According to r2SCAN+rVV10, the ligand transfer F* + PCl3 → Cl* + PFCl2, which hands Cl to a top Hf atom (originally bonded to 5 F and 3 O) on surface-fluorinated monoclinic HfO2(-111) (F coverage: 18.3 atoms/nm²) (1.31 nm² surface cell) (remark: this method missed its lab check on barriers; a lower path may exist; other bonds change too; the product has a lower form; the starting site has a lower form; the surface is metastable, as it has a lower form) has an overall barrier (largest rise from any state to a later one, desorption included) of 1.54 eV.
According to RPBE, a single cobalt adatom on Cu(100) whose surface layer is a quarter Pt (remark: not checked against measurements; the added element's arrangement is assumed) has a hopping diffusion barrier in the easiest direction of 0.677 eV and a barrier for exchange with a surface atom of 0.768 eV.
At the rev-vdW-DF2 level, the H-transfer step from adsorbed CH3CH2OH to the Pt(111) surface, CH3CH2OH* → CH2CH2OH* + H* shows a C-H distance in the transition state (breaking bond) of 1.47 Å, a magnitude of the transition state's imaginary frequency (rigid slab) of 907 cm-1, a net Bader charge on the adsorbate in the transition state of 0.21 e and a zero-point correction to the forward barrier of -0.13 eV.
According to ωB97M-V on a saddle from the learned potential OrbMol-v2, the gas-phase protolysis PtH2(CH3)Cp + H2 → PtH3Cp + CH4 (remark: not checked against measurements; DFT didn't confirm this saddle) has a transition-state electronic energy relative to the separated reactants (singlet path) of 347.0 kJ/mol.
According to LAK on r2SCAN geometries, heavily doped InAs (F-43m) with 3.12% substitution of In by Hg ([Hg] = 5.6×10²⁰ cm⁻³) (periodically repeated neutral impurity, at the pure host's r2SCAN+rVV10 lattice constants, SOC not included) (remark: not checked against measurements) has a number of free holes per dopant of 1.
According to TASK on r2SCAN geometries, anatase TiO2 (I41/amd) with Cl/(Cl+O) = 1.56% (9.1×10²⁰ cm⁻³) (neutral dopant superlattice, lattice fixed at the undoped r2SCAN value, Cs site, without SOC) (remark: not checked against measurements; another form is close in energy, and other methods may prefer it) has a Fermi level above the conduction band edge (undoped host with as many electrons in jellium) of 0.303 eV.
According to harmonic transition-state theory on RPBE//rev-vdW-DF2, CHCCO(a) → CHC(a) + CO(a) on the rhodium (100) surface has a log10 of the forward rate constant in s⁻¹ (200 °C) of 9.4, a log10 of the forward rate constant in s⁻¹ (300 °C) of 10.1, a log10 of the forward rate constant in s⁻¹ (400 °C) of 10.6 and a log10 of the backward rate constant in s⁻¹ (300 °C, per site at unit coverages) of 0.9.
At the PBEsol on HSE06 geometries level, the (N_O–Sr_Hf) defect complex in ordered Hf0.5Zr0.5O2 in Pc (polar orthorhombic phase, Hf and Zr in alternate (001) planes, charge 0, spin 1/2, on the O site with 2 Hf and 1 Zr at a mean 2.11 Å, about C1 symmetry, nucleus: O with 1 N at 1.38 Å, 2 Zr at 2.26 to 2.35 Å and 2 Hf at 2.37 to 2.64 Å, 1.38 Å from the atom with the most spin) shows an isotropic ¹⁷O hyperfine coupling a of -6.34 MHz, an axial ¹⁷O hyperfine coupling b (A∥ = a + 2b) of -27.6 MHz, a quadrupole coupling eQVzz/h of ¹⁷O of -10.6 MHz and a net spin on the atom (in its Voronoi cell) of 0.162 electrons.
According to r2SCAN+rVV10, the reaction Al(CH3COO)* + 2 F* → AlF2(CH3COO)(g) at the added Al atom (originally bonded to 5 F) on α-AlF3(01-12) carrying one AlF3 adspecies (1.92 nm² surface cell) (remark: not checked against measurements; a state may be metastable) has a desorption energy of the etch product of 3.47 eV.
According to LAK on r2SCAN geometries, SiGe:Be (F-43m, [Be] = 1.5×10²¹ cm⁻³, 6.25% of the Si sublattice) (ordered alloy, neutral dopants in a periodic supercell, undoped r2SCAN lattice parameters, without SOC) (remark: the same calculation in HSE06 missed its lab check) has a calculated change in the band gap on doping (between the host-like band edges) of -0.133 eV.
At the r²SCAN level, hexagonal Be in P63/mmc ([2-1-10] tensile deformation with full transverse and shear relaxation) shows a transverse strain (along [0001], at 1% tensile strain) of 0.0 %, a transverse strain (along [0001], at 2.5% tensile strain) of -0.1 %, a transverse strain (along [0001], at 5% tensile strain) of -0.2 %, a transverse strain (along [0001], at 7.5% tensile strain) of -0.4 %, a transverse strain (along [0001], at 10% tensile strain) of -0.7 % and a transverse strain (along [0001], at 12.5% tensile strain) of -1.1 %.
At the r²SCAN level, the (C_i–V_Si) defect complex in hexagonal NbSi2 in P6222 (remark: not checked against measurements) shows a formation energy relative to that of C on Si's site of -0.16 eV, a formation energy relative to that of C's most stable site (extreme Nb-rich limit, where a native defect costs no energy) of 0.00 eV, a formation energy relative to that of C's most stable site (extreme Si-rich limit, where a native defect costs no energy) of 2.51 eV and a formation energy relative to that of C's most stable site (chemical potentials midway between their two extremes) of 0.52 eV.
According to ωB97M-V/C-PCM//B3LYP-D4, the HF/H3PO4-driven aqueous cleavage of the Si-N bond in the SiO_xN_y model cluster Si(OSiH3)2(NH2)-NHSiH3 (microsolvated by 3 additional H2O, c(preassociated etchant) = 1 mol/L, associative path) (remark: this method missed its lab check; in ωB97M-V/SMD it lies below a neighboring minimum, so is no barrier from that side) has a Gibbs energy of the sixth transition state relative to the separated reactants (H transfer, 25 °C) of -37.4 kJ/mol.
At the LC-ωPBE-D3(BJ)/SMD//B3LYP-D4 level, the aqueous cleavage of the Si-Si bond of SiH2(NH2)-SiH3 (a cluster model of silicon-rich nitride) by HF (3 further explicit waters, etchant at 1 mol/L, associative path) (remark: this method missed its lab check; the change with temperature is unreliable; probably overstates the barrier, as another protonated group would leave first) shows a log10 of the Eyring rate per bond in s⁻¹ (80 °C, 1 mol/L of etchant) of -2.1.
According to binary-encounter-Bethe (BEB) theory on Hartree-Fock orbitals with an ωB97M-V threshold, gaseous SiCl3(OAc) (name: (acetato)trichlorosilane) (remark: not checked against measurements) has an electron-impact ionization rate coefficient (Maxwellian electrons, kT = 2 eV) of 1.6e-16 m³/s.
At the r2SCAN + T-matrix and Boltzmann transport level, the Ca_In defect in rhombohedral ZnInGaO4 in R3m (modeled as ordered, q = -1 defects at 1E20/cm³, 300 K, single-mode relaxation-time approximation, no phonon scattering by electrons or holes) (remark: this method missed its lab check on dopants that give free carriers; the defect's scattering is probably a little low; the real, disordered material conducts heat much less well) shows a phonon mean free path (below which 50% of the heat is carried) of 170 nm.
According to LAK on r2SCAN geometries, MgZnO2 (Pmc21) with H on 3.12% of the O sites (1.3×10²¹ cm⁻³) (ordered alloy, periodic array of neutral dopants, site beside 2 Mg and 2 Zn, at the undoped r2SCAN lattice, site symmetry m, no spin-orbit coupling) (remark: not checked against measurements; another form is close in energy, and other methods may prefer it) has a shift of the valence band edge on doping (aligned at the host's cores) of -0.053 eV, a spectral weight kept by the valence band edge of 87 %, a share of the valence band edge on H of 0.0 %, a shift of the conduction band edge on doping (aligned at the host's cores) of 0.179 eV, a spectral weight kept by the conduction band edge of 95 % and a share of the conduction band edge on H of 2.7 %.
At the rev-vdW-DF2 level, the cleavage of AlH2(CH3)* into AlH(CH3)* and H* on the Al/Cu-terminated (101) surface of θ-phase CuAl2 shows a Al-H distance in the transition state (breaking bond) of 2.51 Å, a magnitude of the transition state's imaginary frequency (rigid slab) of 30 cm-1, a net Bader charge on the adsorbate in the transition state of -0.32 e and a zero-point correction to the forward barrier of -0.05 eV.
According to harmonic transition-state theory on r2SCAN+rVV10//rev-vdW-DF2, MoOI2* dissociation to MoI2* and O* on Mo/Si-terminated t-MoSi2(110) (remark: the same calculation in rev-vdW-DF2 missed its lab check on barriers) has a log10 of the forward rate constant in s⁻¹ (200 °C) of 1.9, a log10 of the forward rate constant in s⁻¹ (300 °C) of 3.9, a log10 of the forward rate constant in s⁻¹ (400 °C) of 5.3 and a log10 of the backward rate constant in s⁻¹ (300 °C, per site at unit coverages) of 7.0.
At the LDA on r2SCAN+rVV10 geometries level, a freestanding (001)-oriented monoclinic ZrO2 (P21/c) thin film with a thickness of 6 cation layers (p(2×1), clean surfaces, 2 substitutional Dy at Zr sites with 1 O vacancy per 54 Å² cell, dopants in the surface cation layer) (remark: not checked against measurements) shows a solution energy (taking up bixbyite Dy2O3 and giving off monoclinic ZrO2) of -0.240 eV per Dy and a change on doping in the vacuum-level step (face near the dopants minus far face) of -1.04 eV.
At the r²SCAN level, an O atom (bonded to 3 Ga; 3.98 Å from the defect) at an O vacancy holding two H (charge 0; as two H on metals; the missing O was bonded to 3 Ga; nearest metals Ga at 1.8 Å, Ga at 1.9 Å, Ga at 2.0 Å, Ga at 2.8 Å and Ga at 3.2 Å) in Ga2O3 (amorphous) (remark: such values missed their lab check; a learned potential made the glass) shows a quadrupole coupling C_Q of ¹⁷O of 4.43 MHz and a field-gradient asymmetry η of 0.86.
According to r2SCAN+rVV10, a gain peak (mostly the N-H stretch of weakly hydrogen-bonded NH2 bonded to Si) in the infrared difference spectrum (after less before, reacting groups only, field normal to the surface, 20 cm-1 line width) of the step N-H* + HfI4 → N-HfI3* + HI on β-Si3N4(0001) with NH2 and NH coverages of 6.0 and 6.0 nm⁻² (cell area 1.5 nm²) (remark: such values missed their lab check in r2SCAN+rVV10; the product may have lower forms) has a harmonic wavenumber of 3431 cm-1.
At the r2SCAN+rVV10 level, the reaction Si-CH3 + HBr → Si-Br + CH4 of one molecule with one Si-CH3 bond in methyl-terminated OSG (SiCOH) with Me/Si ≈ 0.33 (Si30C10O55H30 cell) (at the transition state for a single 1.83 Å bond selected for its low TS energy, attacked Si coordinated by 3 O and 1 C, leaving C by 3 H and 1 Si at 110°, 110° and 112° to that bond) (remark: the glass is a bond-switching model) shows an imaginary wavenumber with the rest of the glass held still of 248 cm-1, a distance from the attacked Si to the leaving C of 2.19 Å, a distance from the attacked Si to the molecule's Br of 3.01 Å, a distance from the molecule's Br to the transferred H of 2.01 Å and a distance from the leaving C to the transferred H of 1.22 Å.
According to r²SCAN, the Al-O pair (Al on Ru's site and interstitial O) in hexagonal Ru in P63/mmc (supercell with 96 lattice sites) has a Al-O distance (in the most stable configuration found) of 1.72 Å.
According to optB88-vdW//rev-vdW-DF2, the reaction MoCp(CO)2(NO)* + O* → MoCp(CO)(NO)* + CO2* on Mo(321) precovered with 10.8 O per nm² (1.67 nm² cell) (remark: the same calculation in rev-vdW-DF2 missed its lab check on clean surfaces' barriers; the barrier may be too high, as the path starts above the reactants' lowest state; the layer rearranges into a higher form than its reference, and a lower one may exist) has an activation barrier from the separately adsorbed reactants of 3.00 eV.
According to LAK on r2SCAN geometries, an O atom (bonded to 1 In and 3 Zn; 3.44 Å from the defect) at an O vacancy (charge +2; the missing O was bonded to 2 Ga and 2 Zn; nearest metals Ga at 2.1 Å, Zn at 2.2 Å, Zn at 2.4 Å, Ga at 2.4 Å and Zn at 3.2 Å) in amorphous In-Ga-Zn oxide (In:Ga:Zn = 2:1:3) (remark: such values missed their lab check; a learned potential made the glass; the sign means little, as η is near 1) has a quadrupole coupling C_Q of ¹⁷O of 1.15 MHz.
According to r²SCAN, an In atom (with a share of the trapped electrons; neighbours O at 2.15, 2.18, 2.23 and 2.27 Å; nearest metal In at 2.77 Å; 3.96 Å from the defect) at interstitial H (charge -1; as a hydroxyl; nearest metals Ga at 2.4 Å, In at 2.5 Å, In at 2.6 Å, Ga at 2.6 Å and Ga at 2.8 Å) in In-Ga-O in the amorphous phase (In:Ga at. ratio 1:1) (remark: such values missed their lab check, which had only other elements; a learned potential made the glass; it may ionize in a larger cell; metals trap two of the electrons, and in HSE06 such forms are almost never as stable as charge +1; includes a lasting rearrangement of the glass) has a quadrupole coupling C_Q of ¹¹⁵In of -252 MHz and a field-gradient asymmetry η of 0.84.
At the r2SCAN + T-matrix and Boltzmann transport level, Fe on Al's site in AlSb in F-43m (charge -1, 4 unpaired electrons, no free-carrier scattering, 1e20 defects/cm³) (remark: this method missed its lab check on dopants that give free carriers; the defect's scattering is probably a little low; leaves out scattering by the defect's spin or reorientation) shows a lattice thermal conductivity at 300 K (with only the defect's force-constant change) of 35.8 W/(m K).
At the r2SCAN+rVV10 level, the removal of one surface atom as H2O(g) on fluorinated hexagonal La2O3(0001) with F in a reconstructed form, loaded with 6.7 HF molecules per nm² (1.20 nm² surface cell) (remark: not checked against measurements; a rebuilt layer, which a real surface needn't reach; an upper bound) shows a removal energy (at the easiest site found, with any ligands taken from the surface) of 0.96 eV.
According to r2SCAN on HSE06 geometries, the Mn_Zr defect in monoclinic ZrO2 (charge -1, spin 2, about C1 symmetry, nucleus: O with 1 Mn at 1.89 Å and 2 Zr at 2.06 to 2.15 Å, 1.89 Å from the atom with the most spin) (remark: in a test radical the isotropic part was over 25% off the all-electron value) has an isotropic ¹⁷O hyperfine coupling a of -0.30 MHz and an axial ¹⁷O hyperfine coupling b (A∥ = a + 2b) of 2.16 MHz.
According to r2SCAN+rVV10 with HSE06 band edges, Be on Bi's site in BiSbTe3 in P2/m (an ordered alloy) (remark: this method missed its lab check) has a highest stable charge of 0.00 e and a lowest stable charge of -1 e.
At the HSE06 ΔSCF on r2SCAN+rVV10 geometries level, a Cl atom (in BCl; bonded to B; accepting an H bond from O) of the adsorbed product of the step O-H* + O-BCl2* → (O)2BCl* + HCl (earlier: BCl3 binds at O-H and loses Cl as HCl) on α-cristobalite SiO2(101) with 4.9 single silanols per nm² (coverage 0.61 per nm²) (remark: not checked against measurements; the product may have lower forms) shows a core-level Cl 2p3/2 binding-energy shift (relative to Cl bonded to B in gaseous BCl3) of -1.01 eV.